First-principles data

Calculations on a Zn atom (bonded to 4 O; 2.90 Å from the defect) at interstitial H (charge +1; as a hydroxyl; nearest metals Zn at 2.4 Å, In at 2.5 Å, Zn at 2.8 Å, Zn at 2.9 Å and Ga at 3.2 Å) in low-density non-crystalline InGaZnO₄ (mass density 4.75 g/cm³) with r²SCAN (remark: such values missed their lab check; a learned potential made the glass; includes a lasting rearrangement of the glass) yield a ⁶⁷Zn NQCC (C_Q) of -19.7 MHz and a quadrupole asymmetry parameter η of 0.82.